Simulation summary

Crystal & Symmetry & System & Method & Remark & Result \\
\hline
the Al adatom on Al-terminated I4/mmm Al4Ca(112) & - & ideal cut, lowest-energy termination & RPBE + transition-state theory with r2SCAN vibrations & the same calculation in r2SCAN missed its lab check on pure metals' adatoms & log10 of the defect diffusivity perpendicular to [-110] in cm²/s at 300 °C -8.2; lg(δD) for surface mass transport, δD in cm³/s, T = 100 °C, across [-110], stoichiometric crystal -26.1; lg(δD) for surface mass transport, δD in cm³/s, T = 300 °C, across [-110], stoichiometric crystal -20.4; lg(δD) for surface mass transport, δD in cm³/s, T = 400 °C, across [-110], stoichiometric crystal -18.8 \\
titanium disilicide & Fddd, No. 70 & native silicon interstitial (Si_i), a < b < c axis setting & RPBE + transition-state theory with r2SCAN vibrations & the same calculation in r2SCAN missed its lab check on diffusion in compounds & log10(D_defect,c / cm² s⁻¹) at 300 °C -5.1 \\
adatom of iridium on the Ir–Si-terminated (010) facet of IrSi in the MnP structure & - & ideal bulk termination & PBEsol + transition-state theory with r2SCAN vibrations & the same calculation in r2SCAN missed its lab check on pure metals' adatoms; the perfect crystal would probably distort at 0 K; a lower path may exist; this ideal face wouldn't be stable in equilibrium; the crystal distorts easily, so it may depend on the cell & log10 of the defect diffusivity perpendicular to [100] in cm²/s at 300 °C -22.8 \\
Rh adatom on the B20 RhSi(110) slab terminated by a layer of Si atoms & - & non-reconstructed surface, lowest-γ termination & RPBE + transition-state theory with r2SCAN vibrations & the same calculation in r2SCAN missed its lab check on pure metals' adatoms; a lower path may exist; uses lower magnetic states in which it wasn't relaxed & log10 of the defect diffusivity perpendicular to [001] in cm²/s at 300 °C -13.1; lg(δD) for surface mass transport, δD in cm³/s, T = 100 °C, across [001], stoichiometric crystal -40.3; lg(δD) for surface mass transport, δD in cm³/s, T = 300 °C, across [001], stoichiometric crystal -30.0; lg(δD) for surface mass transport, δD in cm³/s, T = 400 °C, across [001], stoichiometric crystal -27.2 \\
isolated Ru adatom on an (10-11)-oriented hcp Ru surface & - & non-reconstructed surface, lowest-γ termination & PBEsol + transition-state theory with r2SCAN vibrations & the same calculation in r2SCAN missed its lab check & log10 of the single-defect diffusivity in the [010] direction in cm² s⁻¹ at 300 °C -12.8; log10(δD_s / cm³ s⁻¹) at 100 °C along [010] -37.8; log10(δD_s / cm³ s⁻¹) at 300 °C along [010] -28.1; log10(δD_s / cm³ s⁻¹) at 400 °C along [010] -25.4 \\
NiSi & Pnma & Ni vacancy & r2SCAN + transition-state theory with r2SCAN vibrations & this method missed its lab check on diffusion in compounds; a lower path may exist & log10(D_defect,c / cm² s⁻¹) at 300 °C -22.3 \\
V_Al on Al-terminated C2/m CuAl(11-1) & - & reconstructed within the 1×1 surface cell to the lowest energy found, bulk cell angle β = 125° & RPBE + transition-state theory with r2SCAN vibrations & the same calculation in r2SCAN missed its lab check on pure metals' adatoms; this form of the face wouldn't be stable in equilibrium; the path runs obliquely to this direction & log10 of the single-defect diffusivity in the [1-10] direction in cm² s⁻¹ at 300 °C -9.4 \\
AuAl & P21/m, No. 11 & aluminum monovacancy (VAl), unit cell angle β = 92° & PBEsol + transition-state theory with r2SCAN vibrations & the same calculation in r2SCAN missed its lab check on diffusion in compounds; the path runs obliquely to this direction & log10 of the defect's own diffusion coefficient in cm²/s at 300 °C across (100) -9.5 \\